Computed values

Compound; Symmetry; Case; Theory; Remark; Result
gas-phase reaction InEt3 + NH3 → InEt2(NH2) + C2H6; -; -; transition-state theory on ωB97M(2)//PBE0-D3(BJ); "not checked against measurements; the barrier from the reactants' complex may be much higher"; "log10 of the rate per molecule in s⁻¹ at a co-reactant partial pressure of 100 Pa and 200 °C -5.2; log10 of the rate per molecule in s⁻¹ at a co-reactant partial pressure of 100 Pa and 300 °C -3.8; log10 of the rate per molecule in s⁻¹ at a co-reactant partial pressure of 100 Pa and 400 °C -2.9"
zirconium titanium arsenide (ZrTiAs); I4/mmm, tetragonal; at the r2SCAN equilibrium geometry; LAK + Boltzmann transport with a constant mean free path; not checked against measurements; "transverse orbital magnetoresistance Δρ/ρ at Bλ = 100 T nm (averaged over three axes) 3.5 %; transverse orbital magnetoresistance Δρ/ρ at Bλ = 1000 T nm (averaged over three axes) 73 %; longitudinal orbital MR (three-axis average, field × mean free path = 100 T nm) 1.6 %; longitudinal orbital MR (three-axis average, field × mean free path = 1000 T nm) 26 %"
wurtzite GaN; P63mc, hexagonal; Ti_i center, charge +1, spin 3/2, about C3v symmetry, nucleus: Ga with 4 N at 1.92 to 2.04 Å and 1 Ti at 2.56 Å, 2.56 Å from the atom with the most spin, mean of 3 alike; DD-PBE0 on HSE06 geometries; the ground state is unsure; "⁶⁹Ga quadrupolar coupling constant C_Q 23.1 MHz; net spin within the atom's Voronoi cell 0.060 electrons"
the gas-phase dissociative ionization e⁻ + CrO2I2 → CrOI2⁺ + O + 2 e⁻; -; -; PBE0-D3(BJ)//ωB97X-D3(BJ); "not checked against measurements; the double hybrid and the other functionals disagree; a ground state's spin is unsure"; thermodynamic threshold energy at 0 K 13.18 eV